At the HSE06 on r2SCAN geometries level, an In atom (bonded to 6 O at 2.07 to 2.49 Å) in In-Ga-Zn oxide (amorphous, 2:1:2 metal atomic ratio) (melt-quench model no. 3, without defects) (remark: such values missed their lab check, which had only other elements; a learned potential made the glass) shows a ¹¹⁵In C_Q of -272 MHz.
According to HSE06 on r2SCAN geometries, an In atom (bonded to 6 O at 2.08 to 2.34 Å) in amorphous In-Ga-Zn oxide (In:Ga:Zn = 4:2:3) (defect-free, quenched sample 4) (remark: such values missed their lab check, which had only other elements; a learned potential made the glass; the sign means little, as η is near 1) has a ¹¹⁵In C_Q of 211 MHz.
At the HSE06 on r2SCAN geometries level, an In atom (bonded to 5 O; 3.63 Å from the defect) at interstitial H (charge +1; as a hydroxyl; nearest metals Zn at 2.5 Å, In at 2.6 Å, In at 2.6 Å, In at 2.7 Å and Ga at 2.9 Å) in low-density amorphous InGaZnO₄ (5.53 g/cm³) (remark: such values missed their lab check, which had only other elements; a learned potential made the glass) shows a ¹¹⁵In C_Q of -125 MHz.
At the HSE06 on r2SCAN geometries level, an In atom (bonded to 5 O; 2.65 Å from the defect) at interstitial H (charge +1; as a hydroxyl; nearest metals Zn at 2.5 Å, In at 2.6 Å, Ga at 2.6 Å, In at 2.7 Å and In at 3.0 Å) in amorphous In-Ga-Zn oxide (In:Ga:Zn = 4:1:1) (remark: such values missed their lab check, which had only other elements; a learned potential made the glass) shows a ¹¹⁵In C_Q of -382 MHz.